Computed values

We ran HSE06-D3(BJ)//r²SCAN+rVV10 on the reaction O-H* + Ti(NMe2)4 → O-Ti(NMe2)3* + HNMe2 (first ligand exchange) on (OH + H)/Si(100)-(2×1) at one pair per dimer with all OH along the same edge of the row (A_cell = 1.18 nm²) (remark: r2SCAN+rVV10 missed its lab check on barriers) and found that its activation energy from the adsorbed state is 0.00 eV, its relative energy of the TS (separated reactants = 0) is -0.94 eV, its reverse barrier height measured from the adsorbed product state is 1.09 eV and its overall barrier E_b (biggest climb from any state to a downstream state, up to and including desorption) is 0.49 eV.

We ran r2SCAN on interstitial O near the interface of SiO2 on the polar faces of 4H-SiC (5.0 Å into the amorphous SiO2 from interface 2, the C face, (000-1), of 4H-SiC against SiO2, bonded to 2 Si at charge 0, bonded to 2 Si at charge -2) (remark: one site in one model; shallow levels aren't counted; includes a wider rearrangement of the stack; the defect moves or rebonds away from this site; its depth differs with its charge) and found that its stable charge state at the VBM of 4H-SiC is 0.00 e and its thermodynamically stable charge state with the Fermi level at the 4H-SiC CBM is -2 e.

When the gas-phase ligand exchange Mo((CH3)3CN)2Cl2 + BH3 → MoH((CH3)3CN)2Cl + BH2Cl is calculated with r²SCAN-D4//ωB97X-D3(BJ) (remark: not checked against measurements), the 298 K reaction enthalpy is 30.5 kJ mol⁻¹.

We ran r2SCAN on an In atom (bonded to 5 O; to 4 O without the defect; 2.58 Å from the defect) at interstitial H (charge +1; as a hydroxyl; nearest metals In at 2.6 Å, In at 2.6 Å, In at 3.0 Å, In at 3.4 Å and In at 3.4 Å) in amorphous InGaO_x (In/Ga = 1/1) (remark: not checked against measurements; a learned potential made the glass; without the cell's charged background, about 0.2 eV higher per unit of positive charge; with the core hole its sign may differ) and found that its In 1s binding energy shift without final-state effects, relative to the In average in the defect-free film is 0.10 eV and its change in the atom's initial-state In 1s binding energy on introducing the defect is 0.03 eV.

We ran r2SCAN on Li_Ga at a c-type screw threading dislocation in gallium nitride (space group #186) (Burgers vector b = [0001], ξ ∥ [0001], most stable core structure found, defect spacing of 10.4 Å along the dislocation line) and found that its shortest interatomic distance to Li at the core in charge state +1 is 1.86 Å, its Loewdin partial charge of the lithium atom at the dislocation core, for overall defect charge +1 is 0.80 e, its Hirshfeld μ(Li), core site, charge state +1 is 0.01 Bohr magnetons, its distance from the dislocation core center to the most stable site, q = +1 is 1.8 Å and its Voronoi excess volume, before segregation, of its most favourable core site at charge +1 is 7.6 %.

When the reaction CH3N(CH3)CHCH* → CH3N(CH2)CHCH* + H* on Co/Si-terminated CoSi2(110) is calculated with rev-vdW-DF2 (remark: this method missed its lab check), the forward activation barrier from the adsorbed reactant is 0.96 eV.

We ran r2SCAN on solute Pt atoms in zirconium disilicide (space group #63) (rich limits from the elemental reference phases or the onset of spontaneous vacancy formation, neglecting secondary compound phases) (remark: not checked against measurements) and found that its activation energy for interstitial diffusion at equilibrium under Zr-rich conditions, referenced to the most stable site is 3.77 eV and its activation energy for interstitial diffusion at equilibrium under Si-rich conditions, referenced to the most stable site is 2.97 eV.

When Sb on N's site in WN (space group Pm-3m) (rich limits set by the pure elements or spontaneous vacancies, ignoring other compounds) is calculated with optB86b-vdW on r²SCAN geometries (remark: not checked against measurements), the defect formation energy of dissolved Sb, W-rich chemical potentials, bulk Sb reference is 6.39 eV and the defect formation energy of dissolved Sb, N-rich chemical potentials, bulk Sb reference is 7.47 eV.

We ran r2SCAN on a pair made of substitutional Hf on the Y site and substitutional Ge on the Y site in cubic yttrium oxide (ground-state structure at each charge state q) (remark: not checked against measurements) and found that its minimum principal component of the elastic dipole tensor for q = 0 (positive = expansive) is -8.7 eV, its intermediate principal elastic dipole component, charge 0 (sign convention: positive = expansive) is -2.4 eV and its largest principal value of the elastic dipole tensor in charge state 0 (positive for lattice expansion) is -0.9 eV.

When an ordered monolayer of the thiol C8H18S (R-SH → RS* + ½ H2, R = octyl) on bare β-Mo2N(001) (3.69 molecules per nm², 2 per cell) is calculated with rev-vdW-DF2 (remark: not checked against measurements; r2SCAN+rVV10's magnetism here may be an artefact), the bare-surface work function Φ_0 is 4.13 eV.

When substitutional Be on the vanadium site in divanadium nitride (space group #162) (rich limits from the elemental reference phases or the onset of spontaneous vacancy formation, neglecting secondary compound phases) is calculated with optB86b-vdW on r²SCAN geometries (remark: not checked against measurements), the defect formation energy of dissolved Be, V-rich chemical potentials, bulk Be reference is 1.79 eV and the defect formation energy of dissolved Be, N-rich chemical potentials, bulk Be reference is 0.14 eV.

We ran RPBE on r²SCAN geometries on Ta on Hf's site at the coherent twin boundary through the cations on (111) in HfN (space group Fm-3m) (remark: not checked against measurements; the reference site may not be converged) and found that its segregation energy at the site closest to the fault plane (negative = bound) is -0.089 eV.

We ran r2SCAN on an ordered substitutional alloy with Be occupying 1/16 of the Ge sites in germanium (space group #227) (R3m Ge₁₅Be cell, zero net charge, [111] tensile loading, transverse and shear stresses relaxed) and found that its elastic strain energy per atom under a tensile strain of 15% is 156.7 meV per atom, its elastic strain energy per atom under a tensile strain of 17.5% is 205.1 meV per atom, its elastic strain energy per atom under a tensile strain of 20% is 256.3 meV per atom, its elastic strain energy per atom under a tensile strain of 21.1% is 279.2 meV per atom, its elastic strain energy per atom under a tensile strain of 22.5% is 308.3 meV per atom and its elastic strain energy per atom under a tensile strain of 25% is 339.3 meV per atom.

We ran r2SCAN on an O atom (bonded to 1 In and 3 Zn; 3.39 Å from the defect) at interstitial H (charge -1; as H on metal; nearest metals Zn at 1.6 Å, Zn at 1.7 Å, Zn at 2.4 Å, Zn at 2.5 Å and In at 3.1 Å) in amorphous In-Zn oxide (In:Zn = 1:5) (remark: not checked against measurements; a learned potential made the glass; usually not the lowest form at this charge; without the cell's charged background, about 0.2 eV higher per unit of positive charge; with the core hole its sign may differ) and found that its O 1s binding energy shift without final-state effects, relative to the O average in the defect-free film is 0.28 eV and its change in the atom's initial-state O 1s binding energy on introducing the defect is -0.08 eV.

When the elementary step CHC* → CH* + C* over Ir(111) in the presence of 5.8 preadsorbed N* per nm² (slab cell with a surface area of 1.03 nm²) is calculated with r²SCAN+rVV10//rev-vdW-DF2 (remark: not checked against measurements; the layer rearranges into a higher form than its reference, and a lower one may exist), the reaction energy with each species adsorbed separately is 0.01 eV.

When the recoil ejection of F from the surface of initially clean Al(110) surface with F at a coverage of 17.8 × 10¹⁴ cm⁻² (0.90 nm² slab at 0 K, outermost F with 2 bonds to substrate Al, launched at 10.02 eV along the outward normal, single run) is calculated with r²SCAN molecular dynamics (remark: the fragment may still share charge with the slab where its flight was stopped), the peak retarding force on the recoiling fluorine atom is 4.45 eV/Å, the displacement of F along the outward surface normal at the maximum restoring force is 0.71 Å, the polar emission angle as the F comes clear of the surface is 1 degrees, the lateral KE of the ejected F as it comes clear is 0.00 eV, the slab KE as F clears the surface is 0.86 eV and the maximum displacement magnitude among slab atoms when the F recoil has just cleared the surface is 0.61 Å.

When the first intermediate in the aqueous cleavage of the Si-N bond of Si(NH2)F2-NHSiH3 (a cluster model of silicon nitride) by HF2⁻ with NH4⁺ (3 further explicit waters, etchant at 1 mol/L, its parts already together, associative path; at this point: adduct) is calculated with ωB97M-V/SMD//B3LYP-D4, the Si-N WBO (bond to leaving group) is 0.78, the q_IAO(central Si) is 1.91 e and the intrinsic atomic orbital (IAO) charge of the departing nitrogen is -1.19 e.

When vacant O site near the junction of Al₂O₃ with the (001) surface of Si (d = 0.5 Å into a-Al₂O₃ from the lower Si(001) interface (interface 2), site bonded to 1×Al + 1×Si) is calculated with HISS (remark: one site in one model; one charge is only metastable; includes a wider rearrangement of the stack; the same calculation in HSE06 missed its lab check), the thermodynamic charge-state transition energy (+1/0) from the top of the silicon valence band is -0.76 eV.

When the aqueous oxidation of the Si-Si bond of SiF-Si at a corner of a ten-atom cage cut from silicon and capped with H, as on a (111) face (a cluster model of silicon) by H2O2 with F⁻ (3 further explicit waters, etchant at 1 mol/L, its parts already together, multistep oxidation) is calculated with r²SCAN-D4/SMD//B3LYP-D4 (remark: this method missed its lab check), the ΔG‡ at 25 °C (maximum rise in G from the reactants or any prior minimum) is 60.8 kJ mol⁻¹ and the lg(k/s⁻¹) per bond from Eyring theory at 25 °C and c(preassociated etchant) = 1 mol/L is 2.1.

We ran ωB97X-D3(BJ) on the product complex of the gas-phase abstraction Ru(MeCp)2 + O → Ru(cyclo[C(CH2)CHCHCHCH])(MeCp) + OH (triplet multiplicity) and found that its S − S(separated reactants) at 298 K and 1 bar is -96.0 J/(mol K), its r_Ru–O (extra reactant–reactant bond) is 1.92 Å, its Ru-O MBO (additional reactant–reactant bond) is 0.92, its Hirshfeld group charge Q of the atoms originating from the first reactant is 0.41 e and its net spin population on the first reactant fragment is 1.81.

When a pair made of substitutional Si on the B site and substitutional C on the B site in c-boron nitride (charge 0, atom: N with 1 C at 1.53 Å, 2 B at 1.53 Å and 1 Si at 1.70 Å, 1.5 Å from the defect) is calculated with HSE06 ΔSCF on r²SCAN geometries (remark: such values missed their lab check), the change in nitrogen 1s binding energy from its perfect-crystal value is 0.38 eV.

We ran HSE06 on Cr on Hf's site in HfZrO4 (space group Pc) (polar orthorhombic phase, Hf and Zr in alternate (001) planes, charge -1, spin 3/2, about C1 symmetry, nucleus: O with 1 Cr at 1.94 Å and 2 Zr at 2.02 to 2.17 Å, 1.94 Å from the atom with the most spin) and found that its atomic p spin population ρ_p (PAW sphere) is -0.006 electrons.

When C on O's site in monoclinic ZrO2 (space group P21/c) (on the O site with 4 Zr neighbours at a mean 2.21 Å, net spin 0 μB at charge 0 and 1 μB at charge -1, in a metastable form at charge 0) is calculated with r2SCAN (remark: one charge is never the lowest (negative U); this method missed its lab check), the trap level E_t − E_v (0/−) is 1.47 eV and the trap depth E_c − E_t (0/−) is 2.68 eV.

When the band of the O-H stretch of hydrogen-bonded OH bonded to Hf and Si (one mode per cell) at the reacting site after the step O-HfI3* + H → O-HfI2* + HI (earlier: HfI4 binds at O-H and loses I as HI) on (101)-oriented alpha-cristobalite SiO₂ with 4.9 Q3 Si-OH surface sites per nm² (1.6 nm² per periodic cell) is calculated with rev-vdW-DF2 (remark: the product may have lower forms), the mean length of the bonds involved in the stretch is 0.990 Å.

We ran harmonic transition-state theory on rev-vdW-DF2 on the elementary step H₂O₂* + * → OOH* + H* on Co(0001) (remark: this method missed its lab check on barriers; only an estimate, as no saddle converged; a reactant or product has no intact minimum; further bonds break past the saddle) and found that its log10 of the forward rate constant in s⁻¹ at 200 °C is 7.2, its log10 of the forward rate constant in s⁻¹ at 300 °C is 8.2, its log10 of the forward rate constant in s⁻¹ at 400 °C is 8.9 and its reactive sticking coefficient at 300 °C (log10) is -2.4.

We ran r²SCAN with semicore states on an O atom (bonded to 3 In and 1 Zn at 2.04 to 2.29 Å) in amorphous In-Zn oxide (In:Zn = 1:2) (defect-free, quenched sample 3) (remark: such values missed their lab check; a learned potential made the glass) and found that its NQCC C_Q for ¹⁷O is 2.62 MHz.

When substitutional I on the C site in 3C-silicon carbide (+1 charge state, 1 × 10²⁰ defects per cm³, at 300 K within the relaxation time approximation, excluding scattering by free carriers) is calculated with r²SCAN + T-matrix and Boltzmann transport (remark: this method missed its lab check on dopants that give free carriers; the defect's scattering is probably a little low; may not be converged in the phonon mesh), the frequency below which phonons contribute 50% of κ_L is 4.5 THz and the Λ_ph at 50% cumulative κ_ph is 190 nm.

We ran transition-state theory with Eckart tunneling on ωB97M-V//ωB97X-D3(BJ) on the abstraction (EtCp)Rh(CO)2 + OH → Rh(cyclo[C(CH₂CH₂)CHCHCHCH])(CO)₂ + H₂O in the gas phase (remark: not checked against measurements) and found that its high-pressure-limit log₁₀(reaction efficiency per collision) at 100 °C is -4.0, its high-pressure-limit log₁₀(reaction efficiency per collision) at 200 °C is -4.1, its high-pressure-limit log₁₀(reaction efficiency per collision) at 300 °C is -4.1 and its high-pressure-limit log₁₀(reaction efficiency per collision) at 400 °C is -4.1.

When an O atom (neighbours Ga at 1.83 Å (which has 4 O), Ga at 1.85 Å (4 O), Zn at 1.96 Å (4 O)) in amorphous GaZnO_x (Ga/Zn = 2/1) (quenched structure 8, no defects, broadening of 1 eV, energy axis shifted so the ZnO peak matches experiment) is calculated with r²SCAN with a full core hole (remark: not checked against measurements; a learned potential made the glass), the O K-edge XANES peak cross-section (only peak) is 1.05 Mb.

When a near-interface O vacancy in a-SiO₂/β-Ga₂O₃(-201) (6.1 Å into the β-Ga2O3 from interface 2, at a site bonded to 4 Ga, Fermi level at the VBM of β-Ga2O3, against O2 molecules) is calculated with r2SCAN (remark: one site in one model; not converged with the cell's size; an unsure charge correction; not checked against measurements), the defect formation energy in charge state +2 is 0.25 eV.

We ran one-shot HSE06 on r²SCAN+rVV10 orbitals and geometries on a T-phase (P42/nmc) Hf₀.₅Zr₀.₅O₂ (101) film with 6 layers of metal ions and vacuum on both sides (indexed on a 3.6 × 3.6 × 5.2 Å cell, Hf and Zr in alternate planes, 1×2 cell, bare, doped with 2 La for Hf and 1 O vacancy per 90 Å² cell, dopants in the second cation layer at the face with the lower vacuum level before doping) (remark: the same calculation in r2SCAN+rVV10 missed its lab check; the doped film is only metastable with the dopants in the middle) and found that its energy change on moving La from the middle of the film to the given site (negative if favorable) is -0.546 eV per La.

When an O atom (bonded to 4 Zn; 3.06 Å from the defect) at an O vacancy (charge 0; the missing O was bonded to 1 Ga and 3 Zn; nearest metals Ga at 1.6 Å, Zn at 1.7 Å, Zn at 1.9 Å, Zn at 2.4 Å and Zn at 3.4 Å) in amorphous oxide with a metal composition of In:Ga:Zn = 2:1:3 is calculated with r2SCAN (remark: such values missed their lab check; a learned potential made the glass), the NQCC C_Q for ¹⁷O is -2.52 MHz and the EFG asymmetry parameter η is 0.69.